First-principles data

4H-SiC (000-1) surface with the remaining sites H-covered, reaction BH3(g) → BH2* + H* (dissociative adsorption) at two neighbouring top atoms (bare C and bare C), surface supercell of 0.98 nm²
functional: r2SCAN+rVV10
zero-point correction to the adsorption energy before reaction: 0.07 eV
zero-point correction to the reaction energy (from the separated reactants to the product): 0.18 eV

otherwise H-terminated Si(001)-(2×1), reaction GeH4(g) → GeH3* + H* (dissociative adsorption) at neighbouring atoms of two dimers in one row (bare Si and bare Si), surface supercell of 2.36 nm²
functional: r2SCAN+rVV10
zero-point correction to the adsorption energy before reaction: -0.01 eV
zero-point correction to the reaction energy (from the separated reactants to the product): 0.05 eV

uncovered Cu(111) surface, reaction RuCp2 → Ru(C5H5)* + C5H5* (dissociative adsorption), surface supercell of 0.88 nm²
functional: r2SCAN+rVV10
zero-point correction to the adsorption energy before reaction: -0.01 eV
zero-point correction to the reaction energy (from the separated reactants to the product): -0.10 eV

bare wurtzite ZnO(10-10), ligand transfer O* + Hhfac → O-H* + hfac*, which hands hfac to a top Zn atom (originally bonded to 3 O), 1.34 nm² cell
functional: r2SCAN+rVV10
zero-point correction to the adsorption energy before reaction: -0.01 eV
zero-point correction to the reaction energy (from the separated reactants to the product): 0.00 eV

hydroxylated α-cristobalite SiO₂(101) surface with a single-silanol density of 4.9 OH/nm², etch step (*NH)3SiF + HCl(g) → (*NH)2SiClF + *NH2 (HCl breaking the Si-N back bond; NH in place of three of the site's O neighbours), cell area 1.63 nm²
functional: r2SCAN+rVV10
zero-point correction to the adsorption energy before reaction: 0.05 eV
zero-point correction to the reaction energy (from the separated reactants to the product): 0.15 eV

uncovered amorphous Al₂O₃ surface, etch step HF(g) → F (on 1 Al) + H (on 1 O) (HF splitting its H-F bond, starting over Al and O), cell area 1.11 nm²
functional: r2SCAN+rVV10
remark: one patch of a glass that a learned potential made
zero-point correction to the adsorption energy before reaction: 0.07 eV
zero-point correction to the reaction energy (from the separated reactants to the product): 0.11 eV

(2×1) oxygen-covered Mo(110) surface at half-monolayer coverage in threefold sites, reaction AlMe3 → AlMe2* + Me* (dissociative adsorption), surface supercell of 1.12 nm²
functional: r2SCAN+rVV10
zero-point correction to the adsorption energy before reaction: 0.04 eV
zero-point correction to the reaction energy (from the separated reactants to the product): 0.06 eV

H-covered GaN(0001), reaction Mg(C5H5)2(g) + H* → MgC5H5* + C5H6(g) (exchange with a surface group; the molecule's C atom bonds to the surface group's H atom, and the rest of the molecule stays on the surface) at a surface Ga atom, H on three top atoms in four, 1.05 nm² cell
functional: r2SCAN+rVV10
remark: other bonds change too
zero-point correction to the adsorption energy before reaction: 0.00 eV
zero-point correction to the reaction energy (from the separated reactants to the separated products): 0.04 eV

amorphous Si₃N₄ surface terminated with 4.3 NH₂ and 4.3 NH per nm², etch step (*N)2(*NH)Si(NH2) + HF(g) → (*N)2SiF(NH2)···*NH2 (HF adding across the Si-N back bond (to *NH), with a neighbouring group of the surface as the proton's relay), at the Si that starts bonded to N at 1.71, N at 1.71, N at 1.81 and N at 1.85 Å, 1.16 nm² cell
functional: r2SCAN+rVV10
remark: one patch of a glass that a learned potential made; one site of one small amorphous model; the surface is metastable, as it has a lower form
zero-point correction to the adsorption energy before reaction: 0.09 eV

bare amorphous InGaZnO4, etch step HCl(g) → Cl (on 2 Zn) + H (on 1 O) (HCl splitting its H-Cl bond, starting over Ga and O), 1.16 nm² cell
functional: r2SCAN+rVV10
remark: one patch of a glass that a learned potential made
zero-point correction to the adsorption energy before reaction: 0.03 eV
zero-point correction to the reaction energy (from the separated reactants to the product): 0.15 eV

unmodified (001) face of monoclinic-phase WO₃, ligand transfer O* + Hhfac → O-H* + hfac*, which hands hfac to a top W atom (originally bonded to 5 O), cell area 1.08 nm²
functional: r2SCAN+rVV10
zero-point correction to the adsorption energy before reaction: 0.01 eV

hydrogen-covered silicon (001) 2×1 surface, reaction SnCl4(g) + H* → SnCl3* + HCl(g) (exchange with a surface group; the two bonds swap partners) at a surface Ge atom next to Ge, surface supercell of 2.36 nm²
functional: r2SCAN+rVV10
zero-point correction to the adsorption energy before reaction: 0.01 eV